## Tl2MnBr4 [P21/m, #11]
r2SCAN+U+rVV10 shifted to the HSE06 gap results
onset of direct absorption at 1 per μm: 4.24 eV
calculated onset above band gap: 0.14 eV
onset of direct absorption at 10 per μm: 4.48 eV
direct absorption at 589 nm: 0.00 per μm
efficiency of an ideal solar cell 0.5 μm thick by direct absorption: 0.0 %

## CaNpO2(SeO3)2 [P-1, #2]
r2SCAN shifted to the HSE06 gap results
onset of direct absorption at 1 per μm: 3.58 eV
calculated onset above band gap: 0.48 eV
onset of direct absorption at 10 per μm: 4.21 eV
direct absorption at 589 nm: 0.00 per μm
efficiency of an ideal solar cell 0.5 μm thick by direct absorption: 1.0 %

## NaMnCrF6 [P321, #150]
r2SCAN+U shifted to the HSE06 gap results
onset of direct absorption at 1 per μm: 5.23 eV
calculated onset above band gap: 0.33 eV
onset of direct absorption at 10 per μm: 6.39 eV
direct absorption at 589 nm: 0.00 per μm
efficiency of an ideal solar cell 0.5 μm thick by direct absorption: 0.0 %

## Rb3K3MnBr8 [R-3m, #166]
r2SCAN+U+rVV10 shifted to the HSE06 gap results
onset of direct absorption at 1 per μm: 5.26 eV
calculated onset above band gap: 0.70 eV
onset of direct absorption at 10 per μm: 5.97 eV
direct absorption at 589 nm: 0.00 per μm
efficiency of an ideal solar cell 0.5 μm thick by direct absorption: 0.0 %

## Ca2MnO4 [Pbam]
r2SCAN+U shifted to the HSE06 gap results
onset of direct absorption at 1 per μm: 3.32 eV
calculated onset above band gap: 0.52 eV
onset of direct absorption at 10 per μm: 3.50 eV
direct absorption at 589 nm: 0.00 per μm
efficiency of an ideal solar cell 0.5 μm thick by direct absorption: 1.8 %

## VBr2·2H2O [C2/m, #12]
r2SCAN+U+rVV10 shifted to the HSE06 gap results
onset of direct absorption at 1 per μm: 4.98 eV
calculated onset above band gap: 1.05 eV
onset of direct absorption at 10 per μm: 5.73 eV
direct absorption at 589 nm: 0.00 per μm
efficiency of an ideal solar cell 0.5 μm thick by direct absorption: 0.0 %

## Ba2AgO2Cl [R-3m, #166]
r2SCAN+rVV10 shifted to the HSE06 gap results
onset of direct absorption at 1 per μm: 4.13 eV
calculated onset above band gap: 0.10 eV
onset of direct absorption at 10 per μm: 4.25 eV
direct absorption at 589 nm: 0.00 per μm
efficiency of an ideal solar cell 0.5 μm thick by direct absorption: 0.0 %

## Cd5GeCl12 [C2/m]
r2SCAN+rVV10 shifted to the HSE06 gap results
onset of direct absorption at 1 per μm: 4.16 eV
calculated onset above band gap: 0.19 eV
onset of direct absorption at 10 per μm: 5.03 eV
direct absorption at 589 nm: 0.00 per μm
efficiency of an ideal solar cell 0.5 μm thick by direct absorption: 0.0 %